| formula | space group | case | theory | remark | result |
|---|---|---|---|---|---|
| Cr-Ir compound CrIr | P-6m2 | (11-20) surface, 6.6 Å thick film | HSE06 | - | density of states within about 0.2 eV of the Fermi energy 0.575 states/eV per atom |
| SrPdAgSi2 (strontium palladium silver silicide) | I-4m2 | - | LDA | - | density of states within about 0.2 eV of the Fermi energy 0.442 states/eV per atom |
| Y3PSb2 | I4/mmm | - | HSE06 | - | density of states within about 0.2 eV of the Fermi energy 0.077 states/eV per atom |
| ScSnO2 (scandium tin oxide) | R-3m | - | PBEsol | - | density of states within about 0.2 eV of the Fermi energy 0.105 states/eV per atom; Hill-averaged shear modulus GH 54.60 GPa; Young's modulus (Voigt–Reuss–Hill average) 143.2 GPa; elastic stiffness coefficient c11 222.4 GPa; elastic stiffness coefficient c12 81.04 GPa; elastic stiffness coefficient c13 54.81 GPa |
| Ir-Pd-Sn compound IrPd2Sn4 | - | (10-11)-oriented film, ca. 11 Å thick, in the ordered crystal's own setting, outermost Sn sites occupied by Ge | v2-sregTM | - | density of states within about 0.2 eV of the Fermi energy 0.400 states/eV per atom |
| Mn3Sn | - | (10-10) film, about 9 Å thick, with Ge for the outermost Sn | HSE06 | - | density of states within about 0.2 eV of the Fermi energy 0.343 states/eV per atom; near-EF spin polarization -26.96 %; maximum local spin moment 3.837 μB |
| Pd2CuIn | P3m1 | (11-20) surface, 7.3 Å film | HISS | - | density of states within about 0.2 eV of the Fermi energy 0.333 states/eV per atom |
| orthorhombic copper germanide | - | (001) surface, 13.5 Å thick film | PBEsol | - | density of states within about 0.2 eV of the Fermi energy 0.295 states/eV per atom |
| Pd-Ag compound PdAg5 | Cmmm | (010) surface, 12.0 Å thick film | r2SCAN | - | density of states within about 0.2 eV of the Fermi energy 0.257 states/eV per atom |
| CaLaAuZn | F-43m | (110) surface, 10.3 Å film | PBEsol | - | density of states within about 0.2 eV of the Fermi energy 0.822 states/eV per atom |
| ordered TaW4.5Mo0.5 | - | (10-10)-oriented film, ~8 Å slab cut parallel to the {211} planes of the cubic parent structure | HSE06 | - | density of states within about 0.2 eV of the Fermi energy 0.503 states/eV per atom |
| TiCoPtGa | I-4m2 | (100) surface, 9.6 Å film | HSE06 | - | density of states within about 0.2 eV of the Fermi energy 0.451 states/eV per atom |
| Ni-Ag-Cu-In compound Ni2AgCuIn8 | P422 | (110) surface, 9.3 Å thick film | HISS | doubtful | density of states within about 0.2 eV of the Fermi energy 0.451 states/eV per atom |
| Y3Rh2PdIn3 | P-62m | - | WC | - | density of states within about 0.2 eV of the Fermi energy 0.674 states/eV per atom |
| TaBa2S2Se2 | I4/mmm | (100) surface, 11.9 Å thick film | PBEsol | - | density of states within about 0.2 eV of the Fermi energy 0.427 states/eV per atom |
| Sn3VS3Se5 | Pm | nanosheet, 1 ML | LDA | - | density of states within about 0.2 eV of the Fermi energy 0.285 states/eV per atom; maximum local spin moment 0.000 μB |
| GdPt2Ge2 (gadolinium platinum germanide) | P4/nmm | (100) surface, 4.3 Å thick film | HSE06 | doubtful | density of states within about 0.2 eV of the Fermi energy 0.332 states/eV per atom |
| CaIr2B2 (calcium iridium boride) | Fddd | (010) surface, 9.2 Å thick film | vdW-DF-cx | - | density of states within about 0.2 eV of the Fermi energy 0.405 states/eV per atom |
| Ta-W compound TaW4 | I4/m | (100) surface, 17.8 Å thick film | r2SCAN | - | density of states within about 0.2 eV of the Fermi energy 0.556 states/eV per atom |
| ScRuCoP2 | I-4m2 | (100) surface, 7.6 Å film | LDA | - | density of states within about 0.2 eV of the Fermi energy 0.650 states/eV per atom |
| Fe-Co-Ni compound Fe3CoNi | P4mm | (110) surface, 6.9 Å thick film | vdW-DF-C09 | - | density of states within about 0.2 eV of the Fermi energy 1.189 states/eV per atom; near-EF spin polarization -50.45 %; maximum local spin moment 2.968 μB |
| BaCaPt | P4/nmm | - | optPBE-vdW | doubtful | density of states within about 0.2 eV of the Fermi energy 0.508 states/eV per atom |
| MgSnP | - | (10-11) film, about 8 Å thick (on the ordered crystal's own axes), with Si for the outermost Sn | r2SCAN | - | density of states within about 0.2 eV of the Fermi energy 0.455 states/eV per atom |
| gallium-III | - | (001) surface, 11.2 Å thick film | LDA | doubtful | density of states within about 0.2 eV of the Fermi energy 0.322 states/eV per atom |
| indium(III) telluride | R-3c | - | rMS-RPBEl | - | density of states within about 0.2 eV of the Fermi energy 0.133 states/eV per atom |
| Pt2PdGe4 (platinum palladium germanide) | R-3m | (11-20) surface, 9.9 Å thick film | HSE06 | - | density of states within about 0.2 eV of the Fermi energy 0.318 states/eV per atom |
| Rh6Zn5B (rhodium zinc boride) | Immm | (001) surface, 12.2 Å thick film | r2SCAN | - | density of states within about 0.2 eV of the Fermi energy 0.561 states/eV per atom |
| TiWCr2N2 | P4mm | - | HSE06 | - | density of states within about 0.2 eV of the Fermi energy 0.332 states/eV per atom |
| FePt2 | P-62m | - | r2SCAN | - | density of states within about 0.2 eV of the Fermi energy 0.562 states/eV per atom; near-EF spin polarization -56.36 %; maximum local spin moment 3.390 μB |
| diniobium carbide | P-3m1 | (10-10) surface, 10.8 Å thick film | r2SCAN | - | density of states within about 0.2 eV of the Fermi energy 0.568 states/eV per atom |
| Mg-Hf-Zr-Pd compound MgHfZrPd | P4mm | (110) surface, 9.2 Å thick film | r2SCAN+SOC | - | density of states within about 0.2 eV of the Fermi energy 0.764 states/eV per atom |
| Sr2NiGe (strontium nickel germanide) | R3m | - | TM | - | density of states within about 0.2 eV of the Fermi energy 0.883 states/eV per atom; average Fermi velocity 2.510 10⁵ m/s |